Q: What does DFT (r2SCAN) give for orthorhombic InIrCa₃ (#69)?
A: The 5d-projected electron count per Ir site in the occupied bands is 8.8, the DOS-weighted average of E − E_F over occupied Ir 5d states is -1.86 eV, the 5s-projected electron count per In site in the occupied bands is 1.5, the DOS-weighted average of E − E_F over occupied In 5s states is -5.38 eV, the 5p-projected electron count per In site in the occupied bands is 3.0 and the DOS-weighted average of E − E_F over occupied In 5p states is -1.52 eV.